With ωB97M-V//PBE0-D3(BJ), we obtain for gaseous Si(OH) a ground-state spin multiplicity, M = 2S + 1 of 2.

Calculations on a pseudomorphically strained V thin film on an adsorbate-free MgO(100) substrate with PBEsol (remark: the same calculation in r2SCAN+rVV10 missed its lab check on wetting; the program warned about an electronic state) yield a binding energy per atom of the first monolayer relative to free atoms (positive = bound) of 3.48 eV.

Calculations on an O atom (neighbours Ga at 1.83 Å (which has 4 O), Ga at 1.87 Å (4 O), In at 2.16 Å (5 O); 2.41 Å from the defect) at an O vacancy (charge +2; the missing O was bonded to 3 In and 1 Ga; nearest metals In at 2.2 Å, In at 2.3 Å, Ga at 2.3 Å, In at 2.7 Å and In at 3.4 Å) in a-InGaZnO₄ model prepared by cooling at 270 K/ps (broadening width 1 eV, energies corrected to reproduce the experimental peak in ZnO) with LAK with a full core hole on r2SCAN geometries (remark: such values missed their lab check; a learned potential made the glass; the structure isn't a minimum in HSE06) yield a leading-edge position of the O K-edge XAS at σ_abs = 0.25 Mb of 532.65 eV, an intensity-weighted mean energy of the O K-edge absorption (528–548 eV) of 538.22 eV, an O K-edge XANES peak energy (peak 1 of 2) of 534.7 eV and an O K-edge absorption peak energy (2nd of 2 peaks) of 543.2 eV.

Calculations on gaseous RuH(PF3)3 (name: hydridotris(trifluorophosphine)ruthenium) with ωB97M-V without VV10//ωB97X-D3(BJ) yield a molecular dipole moment of 1.92 D.

Calculations on the reaction OH* + Si(nBu)(OH)3 → C4H11O3Si* + H2O (Si(nBu)(OH)3 = butyltrihydroxysilane) on amorphous Al₂O₃ with 7.2 OH/nm² (1.11 nm² slab cell, gas phase at 10 Pa) with transition-state theory on ωB97M-V//r2SCAN+rVV10 (remark: r2SCAN+rVV10 missed its lab check on sticking probabilities; one patch of a glass that a learned potential made; the slab has a lower form; with estimated vibrations) yield a lg(r_net / s⁻¹) per site, competing pathways excluded, T = 150 °C of 0.1, a lg(r_net / s⁻¹) per site, competing pathways excluded, T = 250 °C of 3.2, a lg(r_net / s⁻¹) per site, competing pathways excluded, T = 350 °C of 3.9 and a lg(r_net / s⁻¹) per site, competing pathways excluded, T = 450 °C of 3.5.

Calculations on a Ta-on-Hf substitution in monoclinic hafnium oxide (P2₁/c, #14) (spin magnetic moments of 0 and 1 μB in charge states +1 and 0, respectively) with HISS yield a mass-weighted displacement ΔQ between charge states +1 and 0 of 1.34 amu^½ Å and a maximum atomic displacement between charge states +1 and 0 of 0.10 Å.

Calculations on the dissociation of gaseous ScH₂(NH₂) into ScH₂ and NH₂ with B2GP-PLYP-D3(BJ)//ωB97X-D3(BJ) (remark: not checked against measurements) yield a bond dissociation energy at 0 K of 4.42 eV.

Calculations on an ordered alloy with N substituting for 1 of 16 C atoms in C (carbon) (Fd3̄m, #227) (charge-neutral C₁₅N cell with R3m symmetry, sheared on the (111) plane in the [112̄] direction, remaining stresses relaxed to zero) with r²SCAN (remark: the cell distorts with no load, and only one orientation of that was followed) yield a volume strain ε_V under 9.6% applied shear strain of -0.4 %.

With BEEF-vdW on rev-vdW-DF2 geometries, we obtain for an ordered monolayer of the thiol C6H6S (R-SH → RS* + H*, R = phenyl, H* on a surface anion) on bare (101) surface of anatase TiO₂ (surface density 5.17 molecules per nm², 2 in each cell) (remark: not checked against measurements) a grafting energy per molecule from the vapour onto the ungrafted surface (favourable when negative) of -0.09 eV.

With rev-vdW-DF2//r2SCAN+rVV10, we obtain for the reaction HfCl4 → HfCl3* + Cl* at a full inhibitor layer of hexafluoroacetylacetone (enol) (bound by Hhfac → C5HO2F6* + ½ H2; 2.7 per nm²), less one molecule per cell, on clean Cu(111) surface (supercell area of 1.48 nm²) (remark: not checked against measurements; the inhibitors move aside, over an unknown barrier) an E_TS − E(separated reactants) of -0.43 eV, an activation energy from the adsorbed state of 0.23 eV, a ΔE‡ shift of the TS level by the inhibitor (inhibited − uninhibited, best site on each) of 0.21 eV and a reaction energy from the separated reactants to the adsorbed products of -0.52 eV.

With PBEsol at r2SCAN's lattice, we obtain for the complex formed by a Zr-on-Si substitution and a native O interstitial in alpha-quartz silica (C1 geometry, q = -1) a length of the defect's O-Si bond of 1.787 Å.

Calculations on a Ga dangling bond (backed by three N) near the interface of SiO2 on the polar faces of GaN (0.7 Å into the GaN from interface 1, the Ga face, (0001), of GaN against SiO2, total charge 0, reaction: among the atoms of Ga• + HF, a step that breaks N-Ga, Ga-F and O-H and forms Ga-H, Ga-F and Ga-O) with RPBE + transition-state theory with a kT/h prefactor (remark: one path at one site in one model; a more direct path may be much lower; more than one step, with one saddle converged; not checked against measurements) yield a log10 of the forward rate constant (s⁻¹) from the ZPE-corrected barrier at 125 °C of -9.0, a log10 of the forward rate constant (s⁻¹) from the ZPE-corrected barrier at 400 °C of 0.2, a log10 of the ZPE-corrected reverse rate constant in s⁻¹ at 125 °C of 7.7 and a log10 of the ZPE-corrected reverse rate constant in s⁻¹ at 400 °C of 10.1.

Calculations on O interstitial in amorphous In-Ga-Zn-O (In:Ga:Zn = 1:4:1) (at a site where it rests at charge 0 as a peroxide ion, with O bonded to Ga at 1.89 Å, In at 2.11 Å, and O bonded to Ga at 1.94 Å, Zn at 2.10 Å, Fermi level at the conduction band minimum, against ½O2) with r²SCAN (remark: a learned potential made the glass; not checked against measurements, and a related check on crystals missed; one site in one model) yield a charged-state formation energy (q = 0) of 0.94 eV and a charged-state formation energy (q = -2) of -1.39 eV.

Calculations on the reaction Ir(cyclo[CCH2CH2CHCHCH2CH2CH])* → Ir* + cyclo[CCH2CH2CHCHCH2CH2CH]* on Ir(211) with harmonic transition-state theory on RPBE//rev-vdW-DF2 (remark: a much lower path may exist) yield a log10 k_fwd (s⁻¹) at 200 °C of -3.7, a log10 k_fwd (s⁻¹) at 300 °C of -0.6, a log10 k_fwd (s⁻¹) at 400 °C of 1.6 and a log10 of the reverse rate constant in s⁻¹ at 300 °C, per site at unit coverages of 3.6.

With transition-state theory on ωB97M-V//PBE0-D3(BJ) with Lindemann falloff, we obtain for the gas-phase reaction Zn(C2H5)(hfac) → ZnH(hfac) + C2H4 (hfac: hexafluoroacetylacetonate) (remark: this method missed its lab check on main-group rates) a log10 of the rate constant in s⁻¹ at 300 °C in 100 Pa of N₂ of -5.7.

With r2SCAN+rVV10, we obtain for the reaction H(surface) + 1/2 Cl2(g) → Cl(surface) + 1/2 H2(g) on mixed H/Cl-terminated Si(100)-(2×1), made from the one-H-per-dimer-atom surface by replacing 0.8 H per nm² with Cl (cell area 1.18 nm²) (remark: this method missed its lab check on metals) a mean ΔE_rxn from zero up to this coverage of -1.81 eV.

Calculations on the gas-phase reaction Ti(NHMe)4 → Ti(NHMe)3 + NHMe with ωB97M-V//PBE0-D3(BJ) (remark: not checked against measurements; unsure, as CCSD(T) disagrees) yield a DH_298 (bond dissociation enthalpy) of 326.1 kJ/mol, a ΔG_rxn at 298 K and 1 bar of 275 kJ/mol, a ΔG_rxn at 500 K and 1 bar of 240 kJ/mol and a ΔG_rxn at 700 K and 1 bar of 205 kJ/mol.

With PBE0-D3(BJ)/SMD//B3LYP-D4 with no outer waters, we obtain for the aqueous conversion of [VO2(C2O4)(H2O)]⁻ (distorted trigonal bipyramidal, singlet, ligand bound by 2 carboxyl O) to [VO(C2O4)(OH)2(H2O)]⁻ (octahedral, singlet, ligand bound by 2 carboxyl O) (balanced by liquid water; ligand, in any protonation state: oxalate) (remark: not checked against measurements) a standard Gibbs free energy change at 25 °C of 11.1 kJ/mol.

With a collision-limit estimate on ωB97M(2)//PBE0-D3(BJ), we obtain for the gas-phase reaction CoBr → Co + Br (remark: not checked against measurements) a log10 of the upper limit to the high-pressure-limit rate constant (s⁻¹) at 200 °C of -19.5, a log10 of the upper limit to the high-pressure-limit rate constant (s⁻¹) at 300 °C of -13.5 and a log10 of the upper limit to the high-pressure-limit rate constant (s⁻¹) at 400 °C of -9.3.

With PBEsol, we obtain for TiN (titanium nitride) (Fm3̄m, #225) (biaxial tension, ε_xx = ε_yy, σ_zz = 0, z ⊥ (111)) a true stress averaged over the two in-plane directions at ε_biax = 0.8% of 4.63 GPa, a true stress averaged over the two in-plane directions at ε_biax = 2% of 11.1 GPa, a true stress averaged over the two in-plane directions at ε_biax = 4% of 20.6 GPa, a true stress averaged over the two in-plane directions at ε_biax = 6% of 29.1 GPa and a true stress averaged over the two in-plane directions at ε_biax = 8% of 36.6 GPa.

Calculations on a pair of neutral F and Os atoms in vacuum (pair energy minus the sum of the isolated-atom energies, lowest state found) with scalar-relativistic ωB97M-V (remark: not checked against measurements; lacks spin-orbit coupling, which matters here) yield an interatomic potential energy U(r) at r = 0.8 Å of 169.3 eV, an interatomic potential energy U(r) at r = 0.9 Å of 98.66 eV, an interatomic potential energy U(r) at r = 1 Å of 57.80 eV, an interatomic potential energy U(r) at r = 1.1 Å of 32.93 eV, an interatomic potential energy U(r) at r = 1.2 Å of 17.56 eV and an interatomic potential energy U(r) at r = 1.3 Å of 8.240 eV.

With r2SCAN ΔSCF on r2SCAN+rVV10 geometries, we obtain for an O atom (in C2F3O2; bonded to C; accepting 2 H bonds from O) of reacted CF3COOH (split into C2F3O2 (on Zr) and H (on O)) on ZrO₂(1̄11) (monoclinic, hydroxylated, bridging OH at 4.5 nm⁻²) (0.75 nm⁻² coverage) (remark: its lab check passed, but had no case like this; other products may be lower) an O 1s core-electron binding energy (CEBE) from the adsorbate-free substrate's vacuum level on a scale anchored to one measured line of 537.11 eV, a binding energy offset of the oxygen 1s photoemission peak from the substrate's own peak of 2.45 eV, an O 1s XPS shift due to initial-state effects, measured from the substrate's own peak of 1.11 eV and an O 1s final-state shift vs. the substrate line of 1.34 eV.

With PBEsol on HSE06 geometries, we obtain for the complex formed by a B-on-Ga substitution and a B-on-Ga substitution in wurtzite gallium nitride (P6₃mc, #186) (q = +1, S = 1/2, approximately C1 symmetry) a summed spin population Σρ(B) of 0.00 electrons, a summed spin population Σρ(Ga) of 0.01 electrons and a summed spin population Σρ(N) of 0.99 electrons.

Calculations on an O interstitial in Pt₂Si (diplatinum silicide) (I4/mmm, #139) with PBEsol + defect scattering theory (remark: not checked against measurements; spin-orbit coupling would change it) yield a direction-averaged residual resistivity per atomic percent in the dilute limit of 14.8 μΩ cm per at.%.